When a Br substitutional in silicon (in the q = +1 charge state) is calculated with r²SCAN (remark: rough, as its electronic state depends on the k-points), the distance from Br to Si (the nearest Si) is 2.62 Å, the stretching force constant between Br and Si (the nearest Si) is 0.2 eV/Å², the distance from Br to Si (the 2nd to 4th nearest Si) is 2.76 Å and the stretching force constant between Br and Si (the 2nd to 4th nearest Si) is -0.2 eV/Å².